rVV10 predicts that Cu5FBr4 (I4/mmm) (at 6 GPa) has a density of states within about 0.2 eV of the Fermi level of 0.088 states/eV per atom.